Task: estimate the ωB97X-D3(BJ) result for gaseous BCl(PH3)⁻ (doublet, rearranged, anion of: chloro(phosphine)boron).
Answer: zero-point energy correction 0.794 eV, lowest harmonic wavenumber ν̃_min 99 cm⁻¹ and highest normal-mode frequency (harmonic) 2534 cm⁻¹

Q: What does rev-vdW-DF2 give for the reaction SiH2F* → SiHF* + H* on Si-terminated NbSi2(10-12) (remark: further bonds break past the saddle)?
A: The r(Si···H) of the scissile bond in the transition structure is 2.08 Å, the magnitude of the imaginary vibrational wavenumber at the saddle point, slab kept rigid is 487 cm⁻¹, the Bader charge on the adsorbate in the transition state (net) is -0.64 e and the ZPVE correction to the forward barrier height is -0.12 eV.

Task: estimate the rev-vdW-DF2 result for breakdown of Al(CH3)Cl already adsorbed on molybdenum (110) into AlCl* and CH3* (remark: this method missed its lab check; a pose with a barely broken bond is lower).
Answer: forward barrier E_a,fwd, referenced to the adsorbed reactant 0.23 eV

Task: estimate the r2SCAN+rVV10 result for a N adatom on Cu(100) (remark: not checked against measurements).
Answer: ΔE_ads from the free atom (negative = exothermic) -4.619 eV

Task: estimate the HSE06 on r2SCAN geometries result for an O atom (bonded to 1 Ga and 3 Zn at 1.86 to 2.14 Å) in amorphous In-Ga-Zn oxide (In:Ga:Zn = 1:3:6) (defect-free, quenched sample 1) (remark: such values missed their lab check; a learned potential made the glass).
Answer: NQCC C_Q for ¹⁷O 2.65 MHz

Task: estimate the PBEsol ΔSCF on r2SCAN+rVV10 geometries result for a Hf atom (in C8H21HfN2O; bonded to O and 2 N, and to 2 O of the surface) of the adsorbed product of the step O-Hf(NEt2)3* + H2O → O-Hf(NEt2)2(OH)* + HNEt2 (earlier: Hf(NEt2)4 binds at O-H and loses NEt2 as HNEt2) on α-cristobalite SiO2(101) with 4.9 single silanols per nm² (coverage 0.61 per nm²) (remark: its lab check passed, but had no case like this; its calibration, in a metal, may not carry over; the product may have lower forms; less sure for a transition metal in a compound).
Answer: binding energy E_b of the hafnium 4f7/2 level with respect to the vacuum level of the surface without adsorbates (calibrated to one measured line) 20.78 eV

Q: What does DFT (LDA) give for wurtzite Al0.67Sc0.33N with B on 16.7% of the cation sites ((0001) film at -1% biaxial strain, one quasi-random Al24Sc16B8N48 cell, uniform polarization reversal through the layered hexagonal structure) (remark: not checked against measurements)?
A: The activation barrier for ferroelectric switching is 233.9 meV per formula unit and the energy of the switched state referenced to the as-built state, dopants staying on the same sites is 33.3 meV per formula unit.

Task: estimate the DFT-HSE06 result for N on O's site in amorphous Ga-Zn oxide (Ga:Zn = 1:2) (at an O site originally bonded to Ga at 1.89 Å, Zn at 1.96 Å, Zn at 2.01 Å, Zn at 2.02 Å, Fermi level at the conduction band minimum, against ½N2 and ½O2) (remark: a learned potential made the glass; not checked against measurements, and a related check on crystals missed; one site in one model).
Answer: E^f (q = +1) 5.48 eV and E^f (q = -1) 3.78 eV

Task: estimate the DFT-r2SCAN result for (Ba, Nb)-codoped t-HfO2 (P42/nmc) with dopants on 3.12% and 6.25% of cation sites, respectively (0 GPa, Hf29Nb2BaO64 quasirandom supercell, single configuration) (remark: not checked against measurements; the tetragonal cell is distorted, and is tetragonal only on average).
Answer: average high-frequency dielectric constant ε_∞ 4.83

Q: What does RPBE//rev-vdW-DF2 give for the (10-11) surface of TaSi2 (space group P6422) (outer planes as cut: Si/Si/Si/TaSi at depths of 0.0/0.1/0.7/1.2 Å) (remark: not checked against measurements)?
A: The surface energy per unit area (at mid-range chemical potentials) is 1.82 J/m².

Task: estimate the LAK on r2SCAN geometries result for an O atom (bonded to 1 In, 2 Ga and 1 Zn; to 2 Ga and 1 Zn without the defect; 2.99 Å from the defect) at an O vacancy (charge 0; the missing O was bonded to 2 In and 1 Zn; nearest metals In at 1.6 Å, In at 1.7 Å, Zn at 2.2 Å, Ga at 3.2 Å and Zn at 3.3 Å) in low-density amorphous InGaZnO4 (5.24 g/cm³) (remark: such values missed their lab check; a learned potential made the glass).
Answer: NQCC C_Q for ¹⁷O 3.12 MHz

Task: estimate the DFT-r2SCAN result for Na_i in rhombohedral perovskite lanthanum aluminate (in the lowest-energy configuration along its migration path) (remark: rough, as the host's stress is far from linear; not checked against measurements).
Answer: relaxation volume of the defect with charge +1, electron chemical potential at the VBM 15.8 Å³ and relaxation volume in charge state +1 with the Fermi level at the conduction band minimum 14.8 Å³

Q: What does PBE0-D3(BJ) on r2SCAN+rVV10 geometries give for one Cl2 molecule in organosilicate glass (SiCOH) with two methyl groups to three Si (modelled as Si27C18O45H54) (at one cell's bottleneck, centred 1.57 Å from the nearest atom of the undisturbed glass, closest contact Cl to H 2.40 Å) (remark: not checked against measurements; the glass is a bond-switching model; for the intact gas, which may also react with the glass)?
A: The permeation barrier (highest point on the lowest-barrier path through the glass, relative to the free gas) is 0.38 eV and the E_TS − E_min for diffusion (TS: highest point of the easiest path through the glass, min: lowest-energy site) is 0.79 eV.

Q: What does DFT-r2SCAN give for the asymmetric 46.4° grain boundary (12 -11 5)/(16 -3 -5) (Σ29) in fcc Al (remark: a lower structure may exist)?
A: The excess volume per unit interface area is 0.41 Å and the shortest Al–Al interatomic distance is 2.61 Å.

Task: estimate the r2SCAN+rVV10//rev-vdW-DF2 result for MoH(ads) + H(ads) → Mo(ads) + H2(ads) on Si-terminated Mo5Si3(110) (remark: the same calculation in rev-vdW-DF2 missed its lab check; only an estimate, as no saddle converged; the top lies below the separated reactants or products).
Answer: transition-state energy relative to the separately adsorbed reactants 1.07 eV

Task: estimate the HSE06 + Boltzmann transport with a constant mean free path result for ZrSi2-type LuGe2 (relaxed using the r2SCAN functional, c the shortest axis and b the longest) (remark: the same calculation in r2SCAN missed its lab check; so anisotropic that a polycrystal's value can lie far from the mean).
Answer: effective carrier density derived from the magnitude of the averaged Hall coefficient at 295 K 2.15 ×10²² cm⁻³ and Hall mobility per nanometre of carrier mean free path (T = 295 K) 2.24 cm² V⁻¹ s⁻¹

Task: estimate the DFT-r2SCAN result for N-doped amorphous In-Zn-O (one N_O, In:Zn = 2:1) (at an O site originally bonded to Zn at 1.87 Å, In at 2.04 Å, Zn at 2.05 Å) (remark: a learned potential made the glass; not checked against measurements, and a related check on crystals missed; a single hole may be bound too weakly; one site in one model; in a larger cell the conduction band may take its electrons).
Answer: (+1/0) thermodynamic transition level below the conduction band edge 0.27 eV, (0/-1) thermodynamic transition level below the conduction band edge -0.17 eV, (+1/0) thermodynamic transition level above the valence band edge 0.51 eV and (0/-1) thermodynamic transition level above the valence band edge 0.95 eV

Q: What does ωB97M-V//ωB97X-D3(BJ) give for the gas-phase addition of H2O to RuO4 to form RuO3(OH)2 (remark: not checked against measurements)?
A: The ΔH‡(298 K) relative to separated reactants on the singlet surface is 130.9 kJ/mol.

Q: What does r2SCAN+rVV10 + SOC give for Ge on S's site in free-standing monolayer 1T-HfS2 (remark: such values missed their lab check)?
A: The (0/-1) thermodynamic transition level above the valence band edge is 1.40 eV, the (0/-1) thermodynamic transition level below the conduction band edge is 0.16 eV, the ε(0/-1) − E_vac is -5.24 eV, the (-1/-2) thermodynamic transition level above the valence band edge is 1.75 eV, the (-1/-2) thermodynamic transition level below the conduction band edge is -0.19 eV and the ε(-1/-2) − E_vac is -4.89 eV.

Task: estimate the r2SCAN + SOC + Boltzmann transport with a constant mean free path result for Ni5LaP3 (space group Cmcm, orthorhombic) (r²SCAN meta-GGA geometry, axes labelled b, c, a from longest to shortest) (remark: the same calculation in r2SCAN missed its lab check).
Answer: normal Hall coefficient at 295 K (low field along a, negative for n-type conduction) 2.30 ×10⁻¹⁰ m³/C, weak-field ordinary Hall coefficient at 295 K with the magnetic field along the b axis 0.210 ×10⁻¹⁰ m³/C, weak-field ordinary Hall constant at 295 K for a c-axis field (positive if hole-like) 1.86 ×10⁻¹⁰ m³/C and ordinary ⟨R_H⟩ (295 K, B → 0, orientation average) 1.46 ×10⁻¹⁰ m³/C

Q: What does HSE06-D3(BJ)//r2SCAN+rVV10 give for the reaction NH2* + aniline → NHPh* + NH3 (surface group's replacement) on amorphous Si3N4 with 4.3 NH2 and 4.3 NH per nm² (simulation box cross-sectional area: 1.16 nm2) (remark: not checked against measurements; its edge-sharing tetrahedra may be unusually reactive; one patch of a glass that a learned potential made)?
A: The final-state energy with the by-product desorbed, referenced to the isolated reactants is -0.36 eV, the reaction energy ΔE from non-interacting reactants to adsorbed products, desorption not included is -0.88 eV and the gaseous product desorption energy is 0.52 eV.

Q: What does r2SCAN + Boltzmann transport with a constant mean free path give for Li2MgPb (space group Fm-3m) (r2SCAN structure) (remark: this method missed its lab check; the mean Hall coefficient's sign depends on the scattering that is assumed; the bands' parts of the mean Hall coefficient nearly cancel, so unequal scattering could change even its sign)?
A: The ordinary low-field Hall coefficient R_H at 295 K (negative for electrons) is 0.714 ×10⁻¹⁰ m³/C.

Q: What does DFT-r2SCAN give for the Sn_Hf–v_O complex in monoclinic hafnium oxide (most stable geometry for each charge state) (remark: the supercell may bias an open shell's anisotropy; not checked against measurements)?
A: The P_min (q = -1, E_F at VBM), lowest principal value of the elastic dipole tensor P_ij (P > 0 for expansion) is 4.4 eV, the intermediate principal value of the elastic dipole tensor (positive = expansive) for charge state -1, Fermi level at the VBM is 6.1 eV and the P_1 in the -1 charge state for E_F = E_v (elastic dipole principal values ordered P_1 ≥ P_2 ≥ P_3, positive for dilatation of the crystal) is 10.6 eV.

Q: What does CCSD(T)//PBE0-D3(BJ) give for the gas-phase reaction Ca(allyl)2 → Ca(allyl) + allyl (remark: not checked against measurements; the program warned about an electronic state)?
A: The BDE at 298 K is 249.5 kJ/mol.

Q: What does DFT-r2SCAN give for vacancy-mediated Co diffusion in titanium carbide (TiC) (space group Fm-3m, cubic) (Ti-site species + V_Ti pair, chemical-potential range cut off by elemental precipitation or spontaneous vacancies, stability against other compounds not imposed) (remark: this method missed its lab check; an upper bound; a lower path may be missing; diffusion in real samples may be far faster)?
A: The E_a for diffusion, equilibrium c_v, Ti-rich is 9.87 eV and the E_a for diffusion, equilibrium c_v, C-rich is 9.07 eV.

Task: estimate the PBEsol on HSE06 geometries result for W_i in α-alumina (space group R-3c, rhombohedral) (charge +1, spin 1/2, about Ci symmetry, nucleus: W with 6 O at 2.13 to 2.15 Å and 2 Al at 2.28 Å, part of the defect and with the most spin) (remark: transition-metal guests' couplings missed their lab check; the orbital term is left out, and may be large; the isotropic part lacks core polarization).
Answer: anisotropic ¹⁸³W hyperfine coupling constant b (A∥ = a + 2b) 24.1 MHz

Task: estimate the B2GP-PLYP-D3(BJ)//ωB97X-D3(BJ) result for gaseous Mo(acac)⁻ (quintet, anion of: (acetylacetonato)molybdenum) (remark: the triplet is spin-contaminated, so the true gap may differ much; a ground state's spin is unsure).
Answer: triplet–quintet electronic energy gap, E(triplet) − E(quintet) 0.11 eV

Q: What does LAK + Boltzmann transport with a constant mean free path give for WBe12 (space group I4/mmm) (r2SCAN structure) (remark: the same calculation in r2SCAN missed its lab check; a component's sign depends on the scattering that is assumed)?
A: The normal Hall coefficient at 295 K (low field along a, negative for n-type conduction) is -0.273 ×10⁻¹⁰ m³/C, the weak-field ordinary Hall constant at 295 K for a c-axis field (positive if hole-like) is 1.08 ×10⁻¹⁰ m³/C and the ordinary ⟨R_H⟩ (295 K, B → 0, orientation average) is 0.178 ×10⁻¹⁰ m³/C.

Q: What does LAK on r2SCAN geometries give for an O atom (bonded to 3 In and 1 Ga; 3.19 Å from the defect) at an O vacancy holding two H (charge +2; as one H on metal and a hydroxyl; the missing O was bonded to 1 In and 2 Ga; nearest metals In at 2.0 Å, Ga at 2.2 Å, Ga at 2.2 Å, Ga at 3.2 Å and In at 3.3 Å) in a-In-Ga-O (cation ratio In:Ga = 1:1) (remark: such values missed their lab check; a learned potential made the glass; the structure isn't a minimum in HSE06)?
A: The NQCC C_Q for ¹⁷O is -1.94 MHz.

Task: estimate the PBE0-D3(BJ)//ωB97X-D3(BJ) result for the gas-phase reaction Si(OCH3)3(CH2CH2CH3) + Si(OH)(OSiH3)3 → Si(OCH3)2(CH2CH2CH3)(OSi(OSiH3)3) + CH3OH (second reactant: a molecular model of a lone silanol; surface modeled: silica) (remark: not checked against measurements).
Answer: ΔH‡(298 K) relative to separated reactants on the singlet surface 48.5 kJ/mol

Task: estimate the r2SCAN-D4/SMD//B3LYP-D4 result for the aqueous cleavage of the Si-O bond of Si(OSi(OH)3)2(OH)-OSi(OH)3 (a cluster model of SiO2) by HF (3 further explicit waters, etchant at 1 mol/L, associative path) (remark: this method missed its lab check).
Answer: activation free energy at 25 °C (largest rise from the reactants or any earlier minimum) 53.1 kJ/mol and log₁₀(k_TST/s⁻¹) per bond (25 °C, [etchant] = 1 M) 3.5

Q: What does r2SCAN+rVV10//rev-vdW-DF2 give for an adlayer of atomic F on Al-terminated RuAl(100) (1.07 nm² cell) (remark: not checked against measurements; the surface itself rearranges; may include the slab's own magnetism; may be far too high, as forms that rebuild the surface were set aside)?
A: The integral formation energy per adsorbate at 22.3 nm⁻², referred to gaseous F2 is -3.97 eV.